Computed values

Task: estimate the LAK on r²SCAN geometries result for a Ga atom (bonded to 4 O; 3.93 Å from the defect) at an O vacancy (charge 0; the missing O was bonded to 2 Ga and 1 Zn; nearest metals Ga at 0.9 Å, Ga at 2.0 Å, Zn at 2.2 Å, Zn at 2.9 Å and Ga at 3.2 Å) in amorphous 2:3:1 indium-gallium-zinc oxide (remark: such values missed their lab check; a learned potential made the glass; includes a lasting rearrangement of the glass).
Answer: C_Q(⁷¹Ga) 13.2 MHz

Q: What does HSE06 on r²SCAN geometries give for a Ga atom (bonded to 5 O; 3.65 Å from the defect) at an O vacancy holding one H (charge -1; as H on metal; the missing O was bonded to 2 In and 2 Ga; nearest metals Ga at 1.6 Å, In at 2.1 Å, Ga at 2.2 Å, In at 2.8 Å and Zn at 3.4 Å) in amorphous 3:2:1 indium-gallium-zinc oxide (remark: such values missed their lab check; a learned potential made the glass; it may ionize in a larger cell; metals trap two of the electrons, and in HSE06 such forms are almost never as stable as charge +1; the sign means little, as η is near 1)?
A: The C_Q(⁷¹Ga) is -6.5 MHz.

Task: estimate the r²SCAN result for a Ga atom (bonded to 5 O; to 4 O without the defect; 2.77 Å from the defect) at an O vacancy holding one H (charge +1; as H on metal; the missing O was bonded to 2 Ga and 1 Zn; nearest metals Ga at 1.7 Å, Zn at 2.1 Å, Ga at 2.8 Å, Zn at 2.9 Å and In at 3.4 Å) in amorphous 2:1:2 indium-gallium-zinc oxide (remark: such values missed their lab check; a learned potential made the glass; includes a lasting rearrangement of the glass; the sign means little, as η is near 1).
Answer: C_Q(⁷¹Ga) -22.2 MHz and quadrupolar asymmetry 1

Task: estimate the r²SCAN result for a Ga atom (bonded to 4 O; 3.90 Å from the defect) at interstitial H (charge -1; as H on metal; nearest metals Ga at 1.6 Å, Ga at 2.3 Å, Ga at 2.4 Å, Ga at 2.8 Å and Ga at 3.0 Å) in amorphous In-Ga-O with In:Ga = 1:5 (remark: such values missed their lab check; a learned potential made the glass; usually not the lowest form at this charge).
Answer: C_Q(⁷¹Ga) -8.4 MHz and quadrupolar asymmetry 0.64

Q: What does LAK on r²SCAN geometries give for a Ga atom (bonded to 4 O; 3.06 Å from the defect) at interstitial H (charge -1; as H on metal; nearest metals Zn at 1.6 Å, Ga at 1.7 Å, Ga at 3.0 Å, Ga at 3.1 Å and Ga at 3.6 Å) in amorphous Ga-Zn-O with Ga:Zn = 5:1 (remark: such values missed their lab check; a learned potential made the glass; usually not the lowest form at this charge; the sign means little, as η is near 1)?
A: The C_Q(⁷¹Ga) is 13.6 MHz.

Q: What does r²SCAN give for a Ga atom (bonded to 4 O; 3.95 Å from the defect) at an O vacancy holding one H (charge +1; as H on metal; the missing O was bonded to 1 Ga and 2 Zn; nearest metals Ga at 1.7 Å, Zn at 2.0 Å, Zn at 2.2 Å, Zn at 2.9 Å and Zn at 3.8 Å) in amorphous Ga-Zn oxide (Ga:Zn = 1:1) (remark: such values missed their lab check; a learned potential made the glass)?
A: The C_Q(⁷¹Ga) is 13.8 MHz and the quadrupolar asymmetry is 0.77.

Task: estimate the LAK on r²SCAN geometries result for a Ga atom (bonded to 4 O; 3.71 Å from the defect) at an O vacancy (charge 0; the missing O was bonded to 3 In and 1 Ga; nearest metals Ga at 1.6 Å, In at 2.0 Å, In at 2.3 Å, In at 2.7 Å and Ga at 3.4 Å) in amorphous In-Ga-O with In:Ga = 3:1 (remark: such values missed their lab check; a learned potential made the glass; it may ionize in a larger cell).
Answer: C_Q(⁷¹Ga) -17.2 MHz

Task: estimate the r²SCAN result for a Ga atom (bonded to 4 O; 3.18 Å from the defect) at interstitial H (charge -1; as a hydroxyl; nearest metals Ga at 2.5 Å, Ga at 2.6 Å, Ga at 3.1 Å, Ga at 3.1 Å and Ga at 3.2 Å) in amorphous-phase Ga₂O₃ (remark: such values missed their lab check; a learned potential made the glass; metals trap two of the electrons; includes a lasting rearrangement of the glass).
Answer: C_Q(⁷¹Ga) 14.2 MHz and quadrupolar asymmetry 0.30

Q: What does LAK on r²SCAN geometries give for a Ga atom (with a share of the trapped electrons; neighbours O at 1.84, 1.92 and 1.95 Å; nearest metal In at 2.67 Å; 3.8 Å from the defect) at interstitial H (charge -1; as a hydroxyl; nearest metals In at 2.5 Å, In at 2.5 Å, Zn at 2.9 Å, In at 2.9 Å and Zn at 3.0 Å) in amorphous In-Ga-Zn oxide (In:Ga:Zn = 2:1:3) (remark: such values missed their lab check; a learned potential made the glass; metals trap two of the electrons, and in HSE06 such forms are almost never as stable as charge +1; includes a lasting rearrangement of the glass; the sign means little, as η is near 1)?
A: The C_Q(⁷¹Ga) is -16.1 MHz and the quadrupolar asymmetry is 0.90.

Q: What does r²SCAN give for a Ga atom (bonded to 5 O at 1.86 to 2.00 Å) in amorphous 1:4:1 indium-gallium-zinc oxide (melt-quench model no. 8, without defects) (remark: such values missed their lab check; a learned potential made the glass)?
A: The C_Q(⁷¹Ga) is -7.2 MHz and the quadrupolar asymmetry is 0.51.

Q: What does r²SCAN give for a Ga atom (bonded to 5 O; 3.74 Å from the defect) at interstitial H (charge -1; as H on metal; nearest metals Ga at 1.6 Å, Ga at 2.7 Å, Zn at 2.7 Å, Zn at 3.0 Å and Zn at 3.3 Å) in amorphous 1:2:1 indium-gallium-zinc oxide (remark: such values missed their lab check; a learned potential made the glass; usually not the lowest form at this charge)?
A: The C_Q(⁷¹Ga) is 17.4 MHz and the quadrupolar asymmetry is 0.41.

Q: What does r²SCAN give for a Ga atom (bonded to 4 O at 1.81 to 1.90 Å) (the higher in coupling of 2 such) in amorphous In-Ga-O with In:Ga = 1:2 (melt-quench model no. 6, without defects) (remark: such values missed their lab check; a learned potential made the glass)?
A: The C_Q(⁷¹Ga) is -14.9 MHz and the quadrupolar asymmetry is 0.28.

Task: estimate the r²SCAN result for a Ga atom (bonded to 4 O; 2.70 Å from the defect) at an O vacancy with one H 3.9 Å away (charge -1; as H on metal; the missing O was bonded to 2 In and 1 Ga; the metals nearest to the vacant site are In at 1.6 Å, In at 2.0 Å, In at 2.9 Å, In at 3.5 Å and Ga at 3.5 Å) in low-density amorphous structure of InGaZnO₄ at 5.24 grams per cubic centimetre (remark: such values missed their lab check; a learned potential made the glass; metals trap two of the electrons, and in HSE06 such forms are almost never as stable as charge +1).
Answer: C_Q(⁷¹Ga) 8.9 MHz and quadrupolar asymmetry 0.22

Q: What does HSE06 on r²SCAN geometries give for a Ga atom (bonded to 5 O; 3.38 Å from the defect) at interstitial H (charge -1; as H on metal; nearest metals Ga at 1.5 Å, In at 2.3 Å, Ga at 3.2 Å, In at 3.3 Å and Ga at 3.3 Å) in amorphous In-Ga-O with In:Ga = 1:1 (remark: such values missed their lab check; a learned potential made the glass; usually not the lowest form at this charge; the sign means little, as η is near 1)?
A: The C_Q(⁷¹Ga) is -15.3 MHz.

Task: estimate the r²SCAN result for a Ga atom (bonded to 4 O at 1.80 to 1.88 Å) in amorphous In-Ga oxide (In:Ga = 2:1) (defect-free, quenched sample 3) (remark: such values missed their lab check; a learned potential made the glass).
Answer: C_Q(⁷¹Ga) 22.2 MHz and quadrupolar asymmetry 0.65

Q: What does r²SCAN give for a Ga atom (neighbours O at 1.81, 1.83 and 1.96 Å; H at 1.68 Å; nearest metal Ga at 2.85 Å; 1.68 Å from the defect) at an O vacancy holding two H (charge +2; as one H on metal and a hydroxyl; the missing O was bonded to 2 Ga and 1 Zn; nearest metals Ga at 1.8 Å, Ga at 1.9 Å, Zn at 3.2 Å, Ga at 3.4 Å and Ga at 3.5 Å) in amorphous Ga-Zn-O with Ga:Zn = 2:1 (remark: such values missed their lab check; a learned potential made the glass)?
A: The C_Q(⁷¹Ga) is -24.8 MHz and the quadrupolar asymmetry is 0.77.

Q: What does HSE06 on r²SCAN geometries give for a Ga atom (bonded to 5 O; 3.29 Å from the defect) at interstitial H (charge -1; as H on metal; nearest metals In at 1.9 Å, In at 1.9 Å, Ga at 3.2 Å, Ga at 3.3 Å and Ga at 3.3 Å) in amorphous 3:1:1 indium-gallium-zinc oxide (remark: such values missed their lab check; a learned potential made the glass; usually not the lowest form at this charge)?
A: The C_Q(⁷¹Ga) is -20.7 MHz.

Q: What does HSE06 on r²SCAN geometries give for a Ga atom (bonded to 4 O; 3.67 Å from the defect) at interstitial H (charge -1; as H on metal; nearest metals Zn at 1.8 Å, Zn at 1.8 Å, Zn at 2.5 Å, Zn at 2.7 Å and In at 3.0 Å) in amorphous 1:1:2 indium-gallium-zinc oxide (remark: such values missed their lab check; a learned potential made the glass; usually not the lowest form at this charge)?
A: The C_Q(⁷¹Ga) is 16.6 MHz.